First-principles data

tetragonal Sc2TaNbO8 (I-4, no. 82) was studied in SevenNet-0 (machine-learned potential), where its average volume per atom equals 11 Å³ per atom. Within DFT (r2SCAN), Ca2Ir2Al3 (C2/m) is found to have an E_form of -0.8 eV atom⁻¹. Within DFT-PBEsol, Sc4CBiPb (Cmcm) (remark: doubtful: it relaxed to a cell whose proportions differ from the given one's by over 8%) is found to have an average DOS within approximately ±0.4 eV of the Fermi level of 0.604 states/eV per atom and a formation energy referenced to the I4/mmm phases of Sc4CPb2 and Sc4CBi2 of -7.778 meV atom⁻¹. MgZn2HgTe4 (I-4) was studied in DFT-PBEsol, where its elastic constant C33 equals 57.05 GPa, its elastic constant C44 equals 23.62 GPa, its highest Gamma-point phonon wavenumber of the calculated cell equals 248.7 cm⁻¹, its ν (Hill average) equals 0.326, its longitudinal sound velocity v_l (polycrystalline) equals 3.392 km s⁻¹ and its polycrystalline shear wave velocity equals 1.724 km s⁻¹. Within PET-OMat-S (machine-learned potential), the (010) surface of Sc6Se5 (C2/m) (11.3 Å film) is found to have a surface energy of 0.7 J m-2. Within DFT (r2SCAN), an yttrium substitutional on strontium in tetragonal SrNbNO2 (P4mm, no. 99) (site fraction 1/8) is found to have a substitution energy E_sub of -0.2 eV. Within DFT-PBEsol, the (110) surface of Y3AgZn2 (P4/mmm) (10.0 Å film) is found to have an average DOS within approximately ±0.2 eV of the Fermi level of 1.009 states/eV per atom. Within optPBE-vdW, a cadmium substitutional on indium in cubic ZnIn2 (Fm-3m, no. 225) (site fraction 1/16) (remark: doubtful) is found to have an average DOS within approximately ±0.4 eV of the Fermi level of 0.351 states/eV per atom. Within HISS, monoclinic Li6LaCeBi4 (C2/m, no. 12) (remark: doubtful) is found to have a theoretical electronic band gap of 0.3 eV. A neutral lanthanum monovacancy in cubic LaAuCu4 (F-43m, no. 216) (24 atoms per supercell, pure elements as reference) was studied in DFT (r2SCAN) (remark: doubtful), where its formation energy equals 3.4 eV. A neutral sulfur monovacancy (next to 4 Cd) in cubic ordered Cd0.5Zn0.5S (F-43m, no. 216) (32 atoms/cell) was studied in AM05, where its theoretical largest spacing between adjacent energy levels near the Fermi level equals 1.723 eV and its theoretical ε(lowest unoccupied) − ε(highest occupied) equals 1.723 eV. a rhombohedral TiW3(0001) slab (R-3m, no. 166) (d_slab = 5.5 Å) was studied in WC (remark: doubtful: it includes the strain energy of another functional's geometry), where its surface energy equals 3.7 J m-2. Within HSE12s, an orthorhombic SrAuIn(100) slab (Pnma, no. 62) (d_slab = 11.5 Å) (remark: doubtful: it includes the strain energy of another functional's geometry) is found to have a surface energy of 0.8 J m-2. Within hybrid DFT (HSE06), neutral strontium on the bismuth site (site 1 of 3) in orthorhombic Sr5Bi3O (Fmmm, no. 69) (36 atoms/cell) (remark: doubtful: the average over energy may be far from the value at the Fermi level itself, and can even change the other way) is found to have an average DOS within approximately ±0.4 eV of the Fermi level of 0.187 states/eV per atom. A neutral S vacancy (site 2 of 3) in Mo3S3Se2Te (P1) (36-atom cell) was studied in rVV10 (remark: doubtful: it relaxed to a cell whose proportions differ from the given one's by over 8%), where its theoretical largest spacing between adjacent energy levels near the Fermi level equals 0.422 eV and its theoretical ε(lowest unoccupied) − ε(highest occupied) equals 0.422 eV. Within DFT-PBEsol, a neutral Nb vacancy (site 1 of 2) in HfTa3Nb2N6 (P3m1) (48-atom cell, from the pure elements) is found to have a formation energy of 2.3 eV. Within HISS, monoclinic Sm2Mo2C3 (C2/m, no. 12) is found to have a theoretical electronic band gap of 0.0 eV. Within DFT-PBEsol, Au substituting for Mg in MgTi2Sn (P4/mmm) (1 in 8) is found to have an average DOS within approximately ±0.4 eV of the Fermi level of 1.017 states/eV per atom. Within EV93, a hexagonal TaNb2VN4(11-20) slab (P-6m2, no. 187) (d_slab = 5.8 Å) is found to have a spin polarisation near the Fermi level of 10.09 % and a maximum site-projected spin moment of 0.948 Bohr magnetons. A (010)-oriented slab of Pd5Ag (thickness ≈ 12 Å, Ni substituted for the outermost Pd) was studied in DFT-PBEsol, where its electron work function equals 4.8 eV. a tetragonal Ti2RuNi2Al5(101) slab (P4/mmm, no. 123) (d_slab = 11.4 Å) was studied in HISS (remark: doubtful: it includes the strain energy of another functional's geometry), where its surface energy equals 2.5 J m-2. a cubic FrK2As(110) slab (Fm-3m, no. 225) (d_slab = 8.8 Å) was studied in hybrid DFT (HSE06), where its theoretical electronic band gap equals 0.2 eV. Within DFT-PBEsol, an orthorhombic Mg3Au2Zn2(100) slab (Cmmm, no. 65) (d_slab = 10.1 Å) is found to have an electron work function of 4.2 eV. A germanium substitutional on bismuth (8-fold site) in hexagonal MgLa3Bi5 (P63/mcm, no. 193) (site fraction 1/20) was studied in hybrid DFT (HSE06), where its substitution energy E_sub equals 0.9 eV.